Calculated properties

Formula	Symmetry	System	expt.	Functional	Remark	Result
calcite-type ZnCO3	-	neutral missing C atom, vs. pure elements, 40 atoms/cell	-	r2SCAN	doubtful	formation energy 9.98 eV
PbSnCa4O8	P2/m	-	-	MACE-MPA-0 (machine-learned potential)	-	compression modulus 112 GPa
laurite (RuS2)	-	Se on the S site, 1/16 substitution	undoped RuS2 (Pa-3): band gap 1.38 eV	r2SCAN+rVV10	-	calculated largest energy gap near the Fermi level 0.827 eV; calculated occupied-unoccupied gap 0.827 eV
Mn5O8	C2/m	neutral Mn interstitial, 26-atom cell	-	optB88-vdW	doubtful: the moment doesn't fit the electron count, so bands are partly filled on this k-mesh	total spin moment per cell 2.768 μB; maximum spin magnetic moment on a single atom 4.125 μB